According to a collision-limit estimate on PBE0-D3(BJ), the gas-phase reaction GeCl3(NEtMe) → GeCl2(NEtMe) + Cl (remark: not checked against measurements) has a log10 of the upper-bound first-order rate constant (s⁻¹) in the high-pressure limit at 200 °C of -22.2, a log10 of the upper-bound first-order rate constant (s⁻¹) in the high-pressure limit at 300 °C of -15.3 and a log10 of the upper-bound first-order rate constant (s⁻¹) in the high-pressure limit at 400 °C of -10.5.

At the a collision-limit estimate on CCSD(T)//PBE0-D3(BJ) level, the gas-phase reaction Sr(dmp)2 → Sr(dmp) + dmp (dmp: 3-dimethylaminopropyl) (remark: not checked against measurements) shows a log10 of the upper-bound first-order rate constant (s⁻¹) in the high-pressure limit at 200 °C of -7.6, a log10 of the upper-bound first-order rate constant (s⁻¹) in the high-pressure limit at 300 °C of -2.6 and a log10 of the upper-bound first-order rate constant (s⁻¹) in the high-pressure limit at 400 °C of 0.9.

At the a collision-limit estimate on r²SCAN-D4//PBE0-D3(BJ) level, the gas-phase reaction SiMe3(OSiH3) → SiMe2(OSiH3) + Me (remark: not checked against measurements) shows a log10 of the upper-bound first-order rate constant (s⁻¹) in the high-pressure limit at 200 °C of -21.2, a log10 of the upper-bound first-order rate constant (s⁻¹) in the high-pressure limit at 300 °C of -14.2 and a log10 of the upper-bound first-order rate constant (s⁻¹) in the high-pressure limit at 400 °C of -9.3.

According to a collision-limit estimate on ωB97M-V//PBE0-D3(BJ), the gas-phase reaction MoOBr4 → MoOBr3 + Br (remark: not checked against measurements; unsure, as CCSD(T) disagrees) has a log10 of the upper-bound first-order rate constant (s⁻¹) in the high-pressure limit at 200 °C of 6.7, a log10 of the upper-bound first-order rate constant (s⁻¹) in the high-pressure limit at 300 °C of 8.6 and a log10 of the upper-bound first-order rate constant (s⁻¹) in the high-pressure limit at 400 °C of 9.9.

At the a collision-limit estimate on ωB97M(2)//PBE0-D3(BJ) level, the gas-phase reaction SnMe3(OEt) → SnMe3 + OEt (remark: not checked against measurements) shows a log10 of the upper-bound first-order rate constant (s⁻¹) in the high-pressure limit at 200 °C of -19.2, a log10 of the upper-bound first-order rate constant (s⁻¹) in the high-pressure limit at 300 °C of -12.4 and a log10 of the upper-bound first-order rate constant (s⁻¹) in the high-pressure limit at 400 °C of -7.7.

At the a collision-limit estimate on r²SCAN-D4//PBE0-D3(BJ) level, the gas-phase reaction WOF4(SMe2) → WOF4 + Me2S (remark: not checked against measurements) shows a log10 of the upper-bound first-order rate constant (s⁻¹) in the high-pressure limit at 200 °C of 9.3, a log10 of the upper-bound first-order rate constant (s⁻¹) in the high-pressure limit at 300 °C of 10.8 and a log10 of the upper-bound first-order rate constant (s⁻¹) in the high-pressure limit at 400 °C of 11.8.

At the a collision-limit estimate on PBE0-D3(BJ) level, the gas-phase reaction Si(GeH3)(NMe2)3 → Si(NMe2)3 + GeH3 (remark: not checked against measurements) shows a log10 of the upper-bound first-order rate constant (s⁻¹) in the high-pressure limit at 200 °C of -14.4, a log10 of the upper-bound first-order rate constant (s⁻¹) in the high-pressure limit at 300 °C of -8.6 and a log10 of the upper-bound first-order rate constant (s⁻¹) in the high-pressure limit at 400 °C of -4.5.

According to a collision-limit estimate on ωB97M(2)//PBE0-D3(BJ), the gas-phase reaction AsHCl2 → AsCl2 + H (remark: not checked against measurements) has a log10 of the upper-bound first-order rate constant (s⁻¹) in the high-pressure limit at 200 °C of -13.9, a log10 of the upper-bound first-order rate constant (s⁻¹) in the high-pressure limit at 300 °C of -8.6 and a log10 of the upper-bound first-order rate constant (s⁻¹) in the high-pressure limit at 400 °C of -4.9.